First-principles data

cubic diamond (carbon), O-Mg pair (O_C–Mg_C), charge -1, spin 1/2, about Cs symmetry, nucleus: C with 4 C at 1.53 to 1.55 Å, 2.32 Å from the atom with the most spin, mean of 2 alike
functional: HSE
principal ¹³C hyperfine value (smallest in size): 39.0 MHz
principal ¹³C hyperfine value (middle in size): 39.3 MHz
principal ¹³C hyperfine value (largest in size): 53.9 MHz
core-polarization part of the isotropic ¹³C hyperfine coupling: -4.11 MHz

3C-silicon carbide, substitutional Zn impurity at the Si site (Zn_Si), 3C polytype, charge 0, spin 1, about C3v symmetry, nucleus: C with 3 Si at 1.85 to 1.87 Å and 1 Zn at 2.09 Å, with the most spin, mean of 3 alike
functional: HSE
principal ¹³C hyperfine value (smallest in size): 1.47 MHz
principal ¹³C hyperfine value (middle in size): 4.14 MHz
principal ¹³C hyperfine value (largest in size): 57.9 MHz
core-polarization part of the isotropic ¹³C hyperfine coupling: -22.5 MHz